Simulation summary

O-site N adjacent to O-site N in monoclinic zirconia (P21/c, #14) (ground-state structure at each charge state q) was studied in HSE06 (remark: not checked against measurements), where its change in formation energy at a hydrostatic volume change of -1.5% (charge +4, Fermi level at the valence band top) equals 144 meV, its change in formation energy at a hydrostatic volume change of +1.5% (charge +4, Fermi level at the valence band top) equals -225 meV, its change in formation energy at -2% biaxial strain in the (001) plane (charge +4, Fermi level at the valence band top) equals -73 meV, its change in formation energy at +2% biaxial strain in the (001) plane (charge +4, Fermi level at the valence band top) equals -251 meV, its change in formation energy at -1% strain under uniaxial stress along [100] (charge +4, Fermi level at the valence band top) equals -63 meV and its change in formation energy at +1% strain under uniaxial stress along [100] (charge +4, Fermi level at the valence band top) equals 36 meV.